{"compound": "trigonal Co2Pd3Mg", "space_group": "P-3m1", "method": "PET-OMat-S (machine-learned potential)", "lowest optical phonon at the zone centre (negative if imaginary) [cm⁻¹]": 52.78}
{"compound": "tetragonal HgAg2GeS4", "space_group": "I-42m", "method": "PBEsol", "elastic constant C44 [GPa]": 23.82, "Poisson's ratio (Hill average)": 0.378, "longitudinal speed of sound in a polycrystal [km/s]": 3.947, "transverse speed of sound in a polycrystal [km/s]": 1.747, "elastic Debye temperature [K]": 208.1}
{"compound": "orthorhombic IrCoHf2Zr2Si4", "space_group": "C222", "method": "HSE12s", "theoretical band gap [eV]": 0.00}
{"compound": "tetragonal CoMgGe", "space_group": "P4/nmm", "method": "HISS", "volume [Å³/atom]": 15.0}